Relaxed structures from a DFT study of these cases:
- an O vacancy with added 2 F near the interface of Si4O5N2 on Si(001)
- an O vacancy near the interface of Si4O5N2 on Si(001)

They can include metastable forms and reference structures, such as a clean host or a free molecule. Learned potentials proposed many of the starting structures, and made any amorphous part.

A periodic cell (F2H6N22O53Si154, charge +1, net moment 1 μB), relaxed in r2SCAN:
237
Lattice="11.5491 0 0 0 11.5491 0 -0.5436 -0.5228 28.8671" pbc="T T T"
O 10.915 7.303 0.17
O 0.398 11.342 0.3
O 3.309 11.322 0.331
Si 10.303 11.416 0.491
Si 2.198 3.547 0.638
Si 9.299 3.844 0.591
O 5.154 6.017 0.597
Si 4.95 11.246 0.633
Si 4.572 7.526 0.66
Si 5.207 3.278 0.827
Si 9.469 7.443 1.009
Si 2.271 7.582 1.013
Si 1.847 11.344 1.119
Si 9.559 1.781 1.813
O 5.544 8.061 1.856
Si 5.471 5.229 2.041
Si 1.785 5.515 2.008
Si 9.547 9.578 1.955
Si 5.486 1.452 2.139
Si 1.833 1.822 2.225
Si 9.366 5.517 2.242
Si 5.529 9.655 2.293
Si 1.816 9.415 2.378
Si 7.582 1.713 3.264
Si 11.351 1.851 3.409
Si 7.38 5.604 3.425
Si 11.4 5.55 3.421
Si 7.614 9.647 3.388
Si 3.638 5.55 3.496
Si 11.333 9.449 3.508
Si 3.692 1.718 3.626
Si 3.682 9.56 3.741
Si 7.491 3.643 4.732
Si 7.49 7.607 4.705
Si 7.577 -0.073 4.818
Si 11.35 7.49 4.803
Si 11.357 11.44 4.781
Si 3.69 3.68 4.909
Si 11.373 3.697 4.854
Si 3.689 7.502 4.866
Si 3.635 11.442 5.051
Si 9.403 7.521 6.127
Si 1.739 3.676 6.231
Si 5.635 3.666 6.208
Si 9.409 3.695 6.157
Si 1.728 7.524 6.178
Si 5.63 7.546 6.177
Si 5.652 11.418 6.22
Si 9.471 11.433 6.192
Si 1.66 11.427 6.252
Si 5.641 5.619 7.545
Si 9.411 5.622 7.535
Si 1.702 9.463 7.528
Si 5.608 9.468 7.545
Si 9.439 9.462 7.502
Si 1.716 1.775 7.607
Si 5.618 1.763 7.585
Si 9.447 1.789 7.563
Si 1.737 5.621 7.571
Si 3.673 1.748 8.912
Si 7.528 1.762 8.933
Si 3.691 5.626 8.908
Si 7.525 5.623 8.944
Si 11.346 5.626 8.918
Si 3.641 9.482 8.863
Si 7.532 9.464 8.898
Si 11.35 9.471 8.895
Si 11.355 1.774 8.951
Si -0.184 -0.172 10.295
Si 3.654 -0.177 10.266
Si 7.519 -0.174 10.279
Si -0.185 3.692 10.285
Si 3.681 3.672 10.253
Si 7.512 3.682 10.276
Si -0.184 7.576 10.27
Si 3.654 7.585 10.251
Si 7.521 7.564 10.29
Si 5.573 -0.175 11.622
Si 9.436 -0.172 11.648
Si 9.431 3.644 11.614
Si 1.763 3.653 11.619
Si 5.587 3.687 11.632
Si 1.74 7.55 11.649
Si 5.566 7.644 11.62
Si 9.459 7.589 11.635
Si 1.756 -0.184 11.664
Si 9.478 5.6 12.866
Si 5.514 5.685 12.882
Si 1.738 1.745 13.03
Si 5.584 1.731 12.978
Si 9.413 1.737 13.017
Si 1.746 5.574 12.957
Si 1.798 9.457 13.067
Si 5.624 9.533 13.091
Si 9.425 9.495 13.059
Si 7.507 5.782 14.058
Si -0.197 5.42 14.27
Si 3.644 5.667 14.346
Si -0.212 1.664 14.38
Si 7.476 1.718 14.376
Si 3.69 1.775 14.37
Si -0.169 9.423 14.366
Si 3.72 9.482 14.496
Si 7.547 9.626 14.517
Si 7.309 3.854 15.279
Si -0.181 7.37 15.506
Si 7.518 7.556 15.608
Si 3.681 3.732 15.716
Si -0.206 -0.246 15.804
Si 3.733 -0.087 15.817
Si 11.191 3.54 15.789
Si 3.773 7.516 15.858
Si 7.621 -0.011 16.056
Si 9.02 3.858 16.764
Si 5.634 4.441 16.831
Si 9.467 7.091 16.804
Si 1.678 7.299 16.88
H 1.705 1.714 16.984
Si 1.712 3.416 16.966
Si 5.78 6.799 16.975
Si 1.73 0.076 17.051
Si 5.585 -0.023 17.307
N 9.26 5.427 17.411
Si 9.675 -0.045 17.487
O 8.294 2.75 17.793
F 1.359 8.577 17.847
O 5.362 10.11 18.169
N 5.65 1.345 18.443
O 6.046 3.952 18.373
N 9.806 7.616 18.443
O 10.258 1.131 18.514
O 1.983 3.62 18.549
O 6.272 6.969 18.53
O 9.494 10.222 18.464
Si 6.9 2.592 18.633
Si 9.683 5.978 18.958
Si 1.84 -0.045 19.447
O 11.087 5.345 19.448
Si 9.403 8.93 19.445
O 3.378 8.698 19.493
Si 4.439 9.942 19.514
N 3.566 -0.1 19.598
Si 4.551 1.314 19.819
Si 7.134 7.055 19.911
Si 10.845 1.355 20.034
N 1.034 1.49 19.976
N 7.806 8.655 20.012
O 7.412 2.309 20.127
Si 1.933 3.016 20.079
N 8.47 5.907 20.134
N 1.194 10.073 20.224
O 1.301 7.076 20.436
Si 2.055 8.551 20.451
N 3.491 2.508 20.604
O 7.564 -0.312 20.808
Si 0.427 5.689 20.766
O 10.356 9.069 20.799
O 5.416 9.697 20.774
O 10.528 0.042 20.904
O 10.147 2.549 20.88
O 1.348 4.309 20.948
H 6.133 6.843 20.956
Si 7.017 9.734 21.069
Si 7.067 1.172 21.256
Si -0.175 10.272 21.262
N 5.383 1.145 21.36
Si 9.022 5.651 21.745
F 2.58 8.629 21.938
N 10.769 5.889 22.013
H 2.928 0.492 22.102
Si 3.9 1.589 22.108
Si 9.275 2.679 22.276
O 8.643 4.162 22.253
O 8.024 1.648 22.464
O 8.103 6.711 22.55
O 7.302 9.268 22.603
O 0.386 10.473 22.77
Si 7.228 7.817 23.333
O 5.644 7.424 23.385
O 10.224 2.418 23.547
O 3.965 2.037 23.667
Si 10.982 6.18 23.715
H 1.274 4.738 23.755
O 10.822 7.766 24.059
Si 0.988 10.926 24.239
H 7.085 4.384 24.333
N 0.875 5.478 24.319
O 2.513 -0.058 24.376
O 9.66 5.555 24.441
O 3.238 8.077 24.395
Si 4.716 7.503 24.714
O 0.092 0.605 24.776
Si 3.585 1.034 24.941
N 7.849 7.751 24.927
Si 10.475 1.693 24.973
N 7.127 4.949 25.17
N 0.887 9.493 25.157
Si 8.399 6.085 25.322
Si 10.91 8.766 25.344
O 4.914 0.259 25.44
O 4.615 6.011 25.382
O 9.797 9.933 25.417
O 9.179 0.933 25.577
Si 2.205 8.511 25.579
N 5.392 8.609 25.844
O 10.907 2.848 25.999
Si 1.358 5.561 25.982
Si 7.071 8.827 26.05
N 7.276 10.548 26.029
O 3.032 1.956 26.145
Si 5.75 5.134 26.172
Si 8.9 11.025 26.233
O 1.804 7.089 26.25
O 2.489 4.478 26.399
Si 5.939 -0.088 26.669
O 10.866 7.923 26.717
O 2.97 9.392 26.686
N 5.111 3.664 26.797
N 8.881 6.145 26.947
Si 3.413 3.293 27.019
N 0.017 5.271 27.026
Si 4.466 9.098 27.191
O 6.499 1.291 27.31
Si -0.399 3.641 27.375
O 6.304 6.025 27.424
Si 10.464 6.521 27.434
O 7.475 8.374 27.563
O 9.239 11.029 27.823
Si 6.095 2.748 27.93
N 5.115 10.533 27.9
Si 7.636 6.785 27.952
O 0.742 2.824 28.168
O 4.386 7.882 28.234
O 9.936 3.642 28.41
O 7.461 3.436 28.459
H 1.207 7.318 28.529
N 3.201 2.985 28.734

A periodic cell (F2H6N22O53Si154, charge +1, net moment 1 μB), relaxed in HSE06:
237
Lattice="11.5491 0 0 0 11.5491 0 -0.5436 -0.5228 28.8671" pbc="T T T"
O 10.916 7.289 0.171
O 0.391 11.344 0.327
O 3.303 11.317 0.351
Si 10.299 11.414 0.515
Si 9.298 3.831 0.597
O 5.153 6.022 0.619
Si 4.942 11.242 0.641
Si 2.198 3.553 0.653
Si 4.572 7.529 0.686
Si 5.19 3.284 0.835
Si 9.473 7.439 1.007
Si 2.271 7.577 1.041
Si 1.843 11.344 1.137
Si 9.562 1.779 1.833
O 5.543 8.063 1.88
Si 1.79 5.512 2.033
Si 9.55 9.571 1.968
Si 5.48 1.453 2.143
Si 5.465 5.23 2.056
Si 1.838 1.824 2.238
Si 9.369 5.513 2.243
Si 5.527 9.657 2.307
Si 1.813 9.416 2.394
Si 7.579 1.712 3.271
Si 11.355 1.852 3.422
Si 11.399 5.548 3.432
Si 7.383 5.599 3.432
Si 7.615 9.645 3.396
Si 3.639 5.552 3.516
Si 11.332 9.447 3.523
Si 3.694 1.718 3.638
Si 3.681 9.562 3.754
Si 7.492 3.64 4.739
Si 7.492 7.605 4.709
Si 7.578 -0.074 4.823
Si 11.351 7.487 4.813
Si 11.359 11.44 4.789
Si 3.694 3.679 4.92
Si 11.374 3.697 4.865
Si 3.69 7.505 4.877
Si 3.635 11.444 5.061
Si 9.402 7.521 6.133
Si 1.741 3.676 6.238
Si 5.639 3.665 6.216
Si 9.409 3.694 6.163
Si 1.728 7.524 6.186
Si 5.633 7.547 6.182
Si 5.655 11.417 6.223
Si 9.472 11.434 6.196
Si 1.66 11.427 6.258
Si 5.643 5.62 7.549
Si 9.412 5.622 7.538
Si 1.703 9.464 7.532
Si 5.611 9.468 7.547
Si 9.44 9.463 7.503
Si 1.717 1.775 7.611
Si 5.62 1.761 7.588
Si 9.448 1.788 7.567
Si 1.739 5.622 7.577
Si 3.674 1.747 8.912
Si 7.53 1.759 8.933
Si 3.694 5.628 8.91
Si 7.527 5.625 8.945
Si 11.348 5.627 8.919
Si 3.643 9.484 8.863
Si 7.534 9.466 8.899
Si 11.351 9.473 8.896
Si 11.357 1.774 8.953
Si 3.683 3.672 10.25
Si 3.655 7.588 10.249
Si -0.182 -0.171 10.296
Si 3.656 -0.177 10.266
Si 7.521 -0.174 10.281
Si -0.183 3.693 10.283
Si 7.514 3.68 10.27
Si -0.182 7.579 10.268
Si 7.523 7.568 10.288
Si 5.574 -0.175 11.622
Si 9.439 -0.17 11.647
Si 9.432 3.643 11.605
Si 1.766 3.656 11.615
Si 5.591 3.685 11.624
Si 1.741 7.554 11.647
Si 5.568 7.648 11.616
Si 9.461 7.595 11.631
Si 1.759 -0.182 11.663
Si 9.477 5.6 12.849
Si 5.516 5.684 12.864
Si 1.742 1.749 13.024
Si 5.588 1.735 12.973
Si 9.416 1.741 13.011
Si 1.748 5.577 12.95
Si 1.8 9.459 13.065
Si 5.625 9.533 13.09
Si 9.427 9.498 13.056
Si 7.506 5.782 14.039
Si -0.201 5.422 14.25
Si 3.655 5.669 14.33
Si -0.208 1.67 14.372
Si 7.48 1.721 14.368
Si 3.693 1.781 14.364
Si -0.167 9.432 14.363
Si 3.72 9.486 14.494
Si 7.549 9.63 14.514
Si 7.315 3.86 15.267
Si -0.19 7.37 15.486
Si 7.522 7.55 15.588
Si 3.687 3.742 15.702
Si -0.203 -0.234 15.797
Si 3.734 -0.078 15.808
Si 11.189 3.55 15.772
Si 3.788 7.51 15.846
Si 7.622 -0.004 16.048
Si 9.022 3.863 16.757
Si 5.64 4.443 16.815
Si 9.463 7.081 16.793
Si 1.688 7.188 16.823
Si 1.734 0.11 17.04
H 1.705 1.732 16.961
Si 1.712 3.464 16.955
Si 5.794 6.796 16.967
Si 5.582 -0.01 17.299
N 9.274 5.424 17.414
Si 9.675 -0.036 17.48
O 8.287 2.748 17.77
F 1.354 8.298 17.962
O 5.365 10.126 18.16
N 5.643 1.355 18.43
O 6.046 3.951 18.354
N 9.783 7.624 18.422
O 9.488 10.226 18.444
O 10.256 1.129 18.516
O 1.977 3.618 18.54
O 6.295 6.974 18.515
Si 6.898 2.592 18.617
Si 9.689 5.995 18.957
Si 1.847 -0.04 19.437
Si 9.401 8.94 19.428
O 11.1 5.389 19.453
O 3.397 8.711 19.477
Si 4.447 9.957 19.505
N 3.57 -0.089 19.584
Si 4.549 1.326 19.808
Si 7.146 7.069 19.903
Si 10.85 1.347 20.034
N 1.036 1.49 19.966
N 7.812 8.67 20.011
O 7.415 2.303 20.106
Si 1.928 3.019 20.071
N 8.481 5.925 20.136
N 1.21 10.069 20.205
Si 2.081 8.551 20.44
O 1.333 7.074 20.483
N 3.486 2.511 20.596
O 7.565 -0.306 20.828
Si 0.436 5.702 20.779
O 10.372 9.068 20.767
O 5.423 9.714 20.762
O 10.547 0.03 20.896
O 10.152 2.528 20.894
O 1.341 4.309 20.938
H 6.136 6.856 20.942
Si 7.018 9.74 21.072
Si 7.063 1.181 21.246
Si -0.157 10.261 21.245
N 5.381 1.161 21.343
Si 9.027 5.661 21.747
F 2.628 8.655 21.915
N 10.771 5.901 22.019
H 2.934 0.486 22.09
Si 3.898 1.589 22.097
O 8.659 4.167 22.237
Si 9.271 2.679 22.279
O 8.006 1.669 22.456
O 8.092 6.707 22.55
O 7.289 9.259 22.6
O 0.403 10.449 22.753
Si 7.215 7.812 23.333
O 5.634 7.42 23.391
O 10.195 2.413 23.564
O 3.968 2.027 23.657
Si 10.975 6.183 23.724
H 1.269 4.746 23.752
O 10.815 7.763 24.081
Si 0.987 10.914 24.226
H 7.085 4.377 24.348
N 0.861 5.471 24.325
O 2.501 -0.048 24.369
O 9.646 5.559 24.433
O 3.235 8.064 24.405
O 0.072 0.582 24.744
Si 4.715 7.497 24.724
Si 3.584 1.032 24.934
N 7.832 7.75 24.927
Si 10.469 1.676 24.979
N 7.127 4.948 25.179
N 0.889 9.488 25.155
Si 8.392 6.091 25.32
O 4.902 0.247 25.442
O 4.623 6.009 25.393
Si 10.912 8.761 25.363
O 9.792 9.917 25.457
O 9.184 0.916 25.602
Si 2.201 8.497 25.585
N 5.383 8.605 25.856
O 10.928 2.816 26.008
Si 1.349 5.55 25.984
N 7.269 10.545 26.046
O 3.044 1.961 26.137
Si 7.061 8.825 26.056
Si 5.755 5.133 26.184
O 1.796 7.076 26.251
Si 8.895 11.015 26.262
O 2.482 4.471 26.398
Si 5.923 -0.096 26.674
O 10.884 7.914 26.731
O 2.962 9.37 26.697
N 5.109 3.668 26.81
N 8.884 6.155 26.941
Si 3.411 3.294 27.021
N 0.008 5.256 27.025
Si 4.458 9.089 27.205
O 6.469 1.286 27.316
Si -0.407 3.626 27.378
O 6.314 6.017 27.436
Si 10.466 6.513 27.436
O 7.47 8.37 27.564
Si 6.08 2.741 27.943
N 5.101 10.527 27.907
O 9.227 11.023 27.852
Si 7.643 6.786 27.95
O 0.725 2.831 28.2
O 4.382 7.887 28.262
O 9.909 3.62 28.387
O 7.444 3.408 28.492
H 1.212 7.292 28.552
N 3.192 2.991 28.735

A periodic cell (F2H6N22O53Si154, charge +2), relaxed in HSE06:
237
Lattice="11.5491 0 0 0 11.5491 0 -0.5436 -0.5228 28.8671" pbc="T T T"
O 10.917 7.287 0.178
O 0.391 11.34 0.33
O 3.304 11.314 0.354
Si 10.301 11.411 0.516
Si 9.298 3.829 0.601
O 5.156 6.018 0.622
Si 4.943 11.238 0.643
Si 2.198 3.548 0.654
Si 4.574 7.524 0.688
Si 5.192 3.279 0.838
Si 9.474 7.435 1.01
Si 2.272 7.573 1.041
Si 1.844 11.339 1.137
Si 9.562 1.775 1.834
O 5.54 8.057 1.887
Si 1.79 5.508 2.033
Si 9.55 9.569 1.968
Si 5.481 1.448 2.146
Si 5.466 5.226 2.057
Si 1.838 1.819 2.239
Si 9.369 5.509 2.247
Si 5.526 9.652 2.308
Si 1.814 9.411 2.394
Si 7.58 1.708 3.269
Si 11.354 1.848 3.422
Si 11.399 5.544 3.432
Si 7.382 5.596 3.433
Si 7.615 9.642 3.394
Si 3.639 5.548 3.514
Si 11.331 9.443 3.521
Si 3.694 1.714 3.638
Si 3.681 9.559 3.755
Si 7.492 3.636 4.736
Si 7.491 7.603 4.707
Si 7.577 -0.077 4.821
Si 11.35 7.483 4.811
Si 11.358 11.436 4.786
Si 3.693 3.675 4.919
Si 11.373 3.692 4.864
Si 3.689 7.501 4.875
Si 3.635 11.441 5.062
Si 9.401 7.516 6.129
Si 1.74 3.672 6.236
Si 5.639 3.662 6.213
Si 9.407 3.689 6.16
Si 1.728 7.521 6.182
Si 5.633 7.543 6.179
Si 5.655 11.413 6.222
Si 9.471 11.43 6.192
Si 1.658 11.424 6.256
Si 5.642 5.616 7.545
Si 9.41 5.618 7.534
Si 1.702 9.459 7.527
Si 5.611 9.464 7.545
Si 9.438 9.459 7.498
Si 1.715 1.772 7.608
Si 5.621 1.758 7.586
Si 9.445 1.783 7.563
Si 1.738 5.618 7.572
Si 3.674 1.746 8.907
Si 7.528 1.754 8.934
Si 11.353 1.772 8.947
Si 3.692 5.623 8.904
Si 7.525 5.618 8.94
Si 11.345 5.623 8.913
Si 3.642 9.482 8.857
Si 7.534 9.458 8.896
Si 11.349 9.471 8.889
Si 3.684 3.669 10.245
Si 3.654 7.585 10.24
Si -0.187 -0.173 10.286
Si 3.655 -0.178 10.258
Si 7.518 -0.184 10.279
Si -0.186 3.69 10.278
Si 7.516 3.677 10.269
Si -0.188 7.576 10.259
Si 7.523 7.558 10.284
Si 1.754 -0.171 11.649
Si 5.568 -0.178 11.62
Si 9.438 -0.169 11.643
Si 1.764 3.65 11.606
Si 9.433 3.64 11.606
Si 5.591 3.673 11.619
Si 1.736 7.551 11.631
Si 5.565 7.635 11.608
Si 9.461 7.584 11.629
Si 1.745 5.577 12.933
Si 9.483 5.595 12.858
Si 5.524 5.673 12.857
Si 5.588 1.728 12.975
Si 9.41 1.738 13.011
Si 1.736 1.751 13.023
Si 1.786 9.463 13.037
Si 9.404 9.492 13.045
Si 5.632 9.52 13.078
Si 7.509 5.771 14.042
Si -0.183 5.396 14.257
Si 3.65 5.634 14.308
Si -0.175 9.473 14.342
Si -0.216 1.676 14.367
Si 7.477 1.715 14.373
Si 3.689 1.772 14.357
Si 3.702 9.512 14.47
Si 7.541 9.64 14.522
Si 7.32 3.854 15.274
Si -0.26 7.372 15.454
Si 7.529 7.553 15.577
Si 3.678 3.725 15.706
Si -0.219 -0.215 15.806
Si 3.723 -0.076 15.82
Si 11.188 3.539 15.793
Si 3.897 7.483 15.79
Si 7.614 -0.001 16.06
Si 1.738 7.74 16.491
Si 9.018 3.866 16.772
Si 5.635 4.416 16.816
Si 9.434 7.093 16.833
H 1.713 1.717 16.962
Si 1.712 3.366 16.961
Si 5.855 6.762 16.992
Si 1.72 0.073 17.061
Si 5.574 -0.018 17.308
N 9.271 5.435 17.424
Si 9.662 -0.034 17.496
F 1.513 8.972 17.489
O 8.283 2.753 17.782
O 5.342 10.109 18.149
N 5.639 1.344 18.436
O 6.032 3.937 18.356
N 9.798 7.631 18.443
O 10.253 1.131 18.521
O 1.975 3.623 18.534
O 6.318 6.953 18.533
O 9.479 10.223 18.452
Si 6.893 2.583 18.629
Si 9.698 5.993 18.975
O 11.114 5.388 19.447
Si 1.839 -0.033 19.461
O 3.358 8.705 19.461
Si 9.394 8.947 19.453
Si 4.428 9.945 19.5
N 3.563 -0.095 19.585
Si 4.546 1.317 19.819
Si 7.157 7.057 19.937
Si 10.845 1.354 20.043
N 1.033 1.499 19.969
N 7.805 8.663 20.023
O 7.407 2.296 20.115
Si 1.934 3.026 20.074
N 8.493 5.918 20.149
N 1.202 10.068 20.22
O 1.317 7.095 20.444
Si 2.078 8.561 20.475
N 3.487 2.509 20.595
O 5.406 9.69 20.75
O 7.547 -0.315 20.827
Si 0.439 5.707 20.782
O 10.364 9.075 20.786
O 10.543 0.035 20.899
O 10.147 2.535 20.897
O 1.355 4.323 20.933
H 6.129 6.838 20.955
Si 7 9.733 21.081
Si 7.057 1.174 21.259
Si -0.166 10.268 21.267
N 5.375 1.151 21.351
Si 9.034 5.659 21.77
F 2.642 8.643 21.937
N 10.781 5.904 22.023
H 2.92 0.496 22.091
Si 3.895 1.591 22.108
O 8.658 4.165 22.247
Si 9.27 2.677 22.291
O 8.008 1.663 22.46
O 8.09 6.72 22.54
O 7.269 9.258 22.606
O 0.404 10.458 22.765
Si 7.21 7.81 23.344
O 5.631 7.411 23.396
O 10.201 2.406 23.567
O 3.969 2.028 23.664
Si 10.983 6.184 23.734
H 1.232 4.701 23.783
O 10.826 7.763 24.086
Si 0.991 10.918 24.245
N 0.866 5.468 24.33
O 2.506 -0.048 24.371
H 7.087 4.368 24.356
O 9.64 5.563 24.42
O 3.237 8.062 24.411
Si 4.714 7.49 24.733
O 0.078 0.588 24.759
Si 3.587 1.031 24.944
N 7.835 7.747 24.931
Si 10.469 1.676 24.989
N 7.127 4.946 25.181
N 0.892 9.489 25.164
Si 8.393 6.087 25.325
O 4.907 0.247 25.445
O 4.623 6.003 25.399
Si 10.915 8.762 25.372
O 9.794 9.917 25.456
O 9.183 0.914 25.603
Si 2.204 8.496 25.593
N 5.386 8.6 25.86
O 10.92 2.824 26.011
Si 1.353 5.548 25.993
N 7.271 10.541 26.048
O 3.043 1.96 26.144
Si 7.063 8.822 26.062
Si 5.756 5.128 26.189
O 1.794 7.075 26.254
Si 8.896 11.013 26.264
O 2.484 4.469 26.405
Si 5.927 -0.098 26.679
O 10.884 7.914 26.738
O 2.966 9.368 26.703
N 5.111 3.663 26.814
N 8.889 6.151 26.944
Si 3.414 3.292 27.028
N 0.011 5.255 27.033
Si 4.462 9.085 27.21
O 6.475 1.282 27.321
Si -0.406 3.626 27.386
O 6.316 6.014 27.438
Si 10.47 6.512 27.443
O 7.475 8.366 27.568
Si 6.084 2.737 27.946
N 5.104 10.525 27.911
O 9.229 11.021 27.853
Si 7.646 6.781 27.953
O 0.727 2.825 28.2
O 4.387 7.884 28.267
O 9.914 3.623 28.399
O 7.447 3.406 28.495
H 1.213 7.291 28.553
N 3.194 2.987 28.74
